Simulation summary

Q: What does DFT (LDA) give for ZrTe2S (space group P21/m, No. 11) (remark: doubtful: it includes the strain energy of another functional's geometry)?
A: The mixing energy relative to ZrS3 and ZrTe3 in the P21/m structure is 6.972 meV per atom.

Q: What does HSE06+D3(BJ) give for ordered ZrTe2.5S0.5 (space group Pm, No. 6) (remark: doubtful: it includes the strain energy of another functional's geometry)?
A: The mixing energy relative to ZrS3 and ZrTe3 in the P21/m structure is 28.73 meV per atom.